Task: estimate the the study of doping limits (r²SCAN, against HSE06's band edges) result for ordered Cd0.8Zn0.2Se [R3m].
Answer: n-type doping limit below the conduction band minimum -0.71 eV and Fermi-level limit for hole doping, measured upward from the top of the valence band -0.21 eV

Q: What does the study of doping limits (r²SCAN, against HSE06's band edges) give for chalcopyrite BeGeP2?
A: The n-type doping limit below the conduction band minimum is -0.20 eV and the Fermi-level limit for hole doping, measured upward from the top of the valence band is -0.16 eV.